Calculations on VMo7 [P4/mmm] with DFT (r2SCAN) yield a density ρ of 9.78 g cm⁻³, an energy above the lowest-energy combination of other phases of 1 meV/atom, a cohesive energy of the solid of 5.55 eV per atom and a density of states at the Fermi level of 0.48 per eV per atom.

With DFT (r2SCAN), we obtain for rhombohedral Bi$_2$HgIr$_7$Rh$_2$Sn$_8$ [R$\bar{3}$m] a density ρ of 12.46 g cm⁻³, an energy above the lowest-energy combination of other phases of 37 meV/atom, a cohesive energy of the solid of 4.82 eV per atom and a density of states at the Fermi level of 0.40 per eV per atom.